Calculated properties

Q: What does PBEsol give for hafnium orthosilicate (P-4m2) (under an applied pressure of 5 GPa)?
A: The computed band-gap energy is 2.25 eV.
Measurements on HfSiO4 (amorphous) at ambient pressure find a band gap of 6.0 eV.

Task: estimate the PBEsol result for Ge2Si (I4/mmm).
Answer: computed band-gap energy 0.00 eV

Q: What does GW (G₀W₀@PBE) give for ordered In0.5Sc0.5N (P-4m2) (+0.5% isotropic strain within the (001) plane)?
A: The computed band-gap energy is 2.09 eV.

Q: What does PBEsol give for Ta2Te5 (tantalum telluride) (I4/mmm)?
A: The computed band-gap energy is 0.00 eV.

Task: estimate the LDA result for ordered Ba0.5Ca0.5HfO3 (P4/mmm).
Answer: computed band-gap energy 3.47 eV

Q: What does r2SCAN give for GaAl5P6 (Cm) (-2.4% uniaxial strain along [010], other dimensions held)?
A: The computed band-gap energy is 1.69 eV.

Task: estimate the AM05 result for TiTaC (titanium tantalum carbide) (Imma) (+1.5% isotropic strain within the (001) plane).
Answer: computed band-gap energy 0.00 eV

Q: What does HSE06@PBE give for Sn3SiO8 (P3m1)?
A: The computed band-gap energy is 3.66 eV.

Q: What does PBEsol give for ordered In0.5Ga0.5P0.75Sb0.25 (Cm)?
A: The computed band-gap energy is 0.00 eV.

Q: What does HSE06 give for CuSbTe2O8 (Pm) (using the CuSbSe2O8 cell parameters) (remark: doubtful: the step to a band edge, which was taken from another method's bands, may not hold here)?
A: The computed band-gap energy is 0.43 eV.

Task: estimate the PBE+D3(BJ) result for HfSnCl8 (hafnium tin chloride) (P2) (-3% axial strain in the [100] direction).
Answer: computed band-gap energy 2.51 eV

Q: What does HSE06@PBE give for a sheet of PbO?
A: The computed band-gap energy is 3.36 eV.